Computed values

chalcopyrite AgInTe2 (at a pressure of 2 GPa) was studied in DFT-PBEsol, where its lowest optical phonon at the zone centre (negative if imaginary) equals 22.87 cm⁻¹.
Within PET-MAD-S 1.6 (machine-learned potential), intermetallic TiPtAl (P6_3/mmc) is found to have a lowest optical phonon at the zone centre (negative if imaginary) of 80.48 cm⁻¹.
HfSi2GeO8 (Cmmm) was studied in DFT-r2SCAN, where its lowest optical phonon at the zone centre (negative if imaginary) equals 85.34 cm⁻¹, its mean lattice thermal conductivity at 300 K equals 13.15 W/(m K) and its mean lattice thermal conductivity at 300 K with a single isotope of each element equals 13.30 W/(m K).
Within DFT-PBEsol, M'-YTaO4 (P2/c) (strained +3% in shear between [010] and [100]) is found to have a lowest optical phonon at the zone centre (negative if imaginary) of 118.1 cm⁻¹.
Within PET-OMat-S (machine-learned potential), Sc2NiAl (Pmm2) is found to have a lowest optical phonon at the zone centre (negative if imaginary) of 52.58 cm⁻¹.
SbTe2 (C2/m) was studied in DFT-PBEsol, where its lowest optical phonon at the zone centre (negative if imaginary) equals 34.11 cm⁻¹.
Within DFT-PBEsol, intermetallic TaNiAl (Imma) is found to have a lowest optical phonon at the zone centre (negative if imaginary) of 77.54 cm⁻¹.
Within PET-OMat-S+D3(BJ) (machine-learned potential), K2TlVSe4 (potassium thallium vanadium selenide) (I-42m) (+2% axial strain in the [001] direction) is found to have a lowest optical phonon at the zone centre (negative if imaginary) of 40.30 cm⁻¹.
Within PET-OMat-S (machine-learned potential), AgCuGa2O4 (silver copper gallium oxide) (P-6m2) ((0001) plane strained biaxially by -3.6%, remaining dimensions unchanged) is found to have a lowest optical phonon at the zone centre (negative if imaginary) of 33.86 cm⁻¹.
Within DFT-PBEsol, Hf2CoSn3 (Cmmm) is found to have a lowest optical phonon at the zone centre (negative if imaginary) of -38.47 cm⁻¹.
HfTiGe4 (hafnium titanium germanide) (Amm2) (+2.4% equibiaxial strain in (001)) was studied in PET-OMat-S (machine-learned potential), where its lowest optical phonon at the zone centre (negative if imaginary) equals 83.17 cm⁻¹.
intermetallic Zr2AuAg (Cmmm) (lattice parameters set to Zr2AuZn values) was studied in DFT-r2SCAN, where its lowest optical phonon at the zone centre (negative if imaginary) equals 83.11 cm⁻¹.
Within PET-OMAD-S (machine-learned potential), BaMgW2O8 (I-4m2) is found to have a lowest optical phonon at the zone centre (negative if imaginary) of -162.0 cm⁻¹.
Within DFT-HSE06, ScPdCuGe2 (scandium palladium copper germanide) (I-4m2) (-1.2% equibiaxial strain in (001)) is found to have a lowest optical phonon at the zone centre (negative if imaginary) of 97.57 cm⁻¹.
Ba2HfS4 (barium hafnium sulfide) (I4/mmm) ((001) plane strained biaxially by -2.25%, remaining dimensions unchanged) was studied in DFT-r2SCAN, where its lowest optical phonon at the zone centre (negative if imaginary) equals 63.27 cm⁻¹.
Within DFT-r2SCAN, CN (Pnnm) (-1.5% equibiaxial strain in (010)) is found to have a lowest optical phonon at the zone centre (negative if imaginary) of 326.2 cm⁻¹.